Pd5Ge(023) surface (C2/m, #12); the study of adsorption in HSE06 (starting from r2SCAN's structures); HSE06 adsorption energy of H: -0.67 eV; HSE06 adsorption energy of S: -1.398 eV; difference in adsorption energies (H minus S) at the HSE06 level: 0.73 eV
zinc-blende indium(III) nitride(110) surface; the study of adsorption in HSE06 (starting from r2SCAN's structures) (remark: at this coverage); HSE06 adsorption energy of H: -1.06 eV
Y4CN(0001) surface (R-3m, #166); the study of adsorption in HSE06 (starting from r2SCAN's structures) (remark: on one of two sides that nearly tie); HSE06 adsorption energy of H: -1.42 eV; difference in adsorption energies (H minus N) at the HSE06 level: 1.09 eV
B2 PdCu (Pm-3m), (110) surface; the study of adsorption in HSE06 (starting from r2SCAN's structures); HSE06 adsorption energy of H: -0.65 eV; ΔE_ads(CO) at the HSE06 level: -1.636 eV; atomic hydrogen adsorption energy minus CO adsorption energy with the HSE06 hybrid functional: 0.99 eV
YNi4In6(110) surface (I-42m, #121); the study of adsorption in HSE06 (starting from r2SCAN's structures); HSE06 adsorption energy of H: -0.82 eV; ΔE_ads(CO) at the HSE06 level: -2.132 eV; atomic hydrogen adsorption energy minus CO adsorption energy with the HSE06 hybrid functional: 1.32 eV
GaAl3P4(100) surface (P-43m, #215); the study of adsorption in HSE06 (starting from r2SCAN's structures) (remark: at this coverage); HSE06 adsorption energy of H: 0.56 eV
BaRu2B2(001) surface (I4/mmm, #139), slab: large; the study of adsorption in HSE06 (starting from r2SCAN's structures); HSE06 adsorption energy of H: -0.234 eV
HfZrO(011) surface (P2_1/c, #14); the study of adsorption in HSE06 (starting from r2SCAN's structures); HSE06 adsorption energy of H: -0.85 eV
Dy13Tl2(510) surface (C2/m, #12); the study of adsorption in HSE06 (starting from r2SCAN's structures); HSE06 adsorption energy of H: -1.21 eV
TiWCu(001) surface (P4/nmm, #129); the study of adsorption in HSE06 (starting from r2SCAN's structures); HSE06 adsorption energy of H: -0.85 eV; HSE06 adsorption energy of N: -3.86 eV; difference in adsorption energies (H minus N) at the HSE06 level: 3.01 eV
3C-carborundum(110) surface; the study of adsorption in HSE06 (starting from r2SCAN's structures) (remark: at this coverage); HSE06 adsorption energy of H: -1.07 eV
PtAu3Ga8 (Pm-3m), (110) surface; the study of adsorption in HSE06 (starting from r2SCAN's structures) (remark: on one of two sides that nearly tie); HSE06 adsorption energy of H: -0.032 eV; atomic hydrogen adsorption energy minus CO adsorption energy with the HSE06 hybrid functional: 0.90 eV